Simulation summary

We ran DD-PBE0 on HSE06 geometries on a Ti interstitial defect in germanium-I (at the measured lattice, charge +2, spin 1, about C3v symmetry, nucleus: Ge with 4 Ge at 2.44 to 2.57 Å and 1 Ti at 2.58 Å, 2.58 Å from the atom with the most spin, mean of 3 alike) (remark: the isotropic part lacks core polarization) and found that its isotropic ⁷³Ge hyperfine coupling a is 3.55 MHz and its axial ⁷³Ge hyperfine coupling b (A∥ = a + 2b) is 0.22 MHz. When B on the Ge site neighboring a F interstitial defect in zinc blende Si0.5Ge0.5 (an ordered alloy, charge -1, spin 1/2, about Cs symmetry, nucleus: Ge with 4 Si at 2.40 to 2.41 Å, 3.25 Å from the atom with the most spin) is calculated with hybrid DFT (HSE06) (remark: this charge is never the stable one; probably depends on the cell's size; the isotropic part lacks core polarization), the isotropic ⁷³Ge hyperfine coupling a is -22.6 MHz and the axial ⁷³Ge hyperfine coupling b (A∥ = a + 2b) is 0.50 MHz.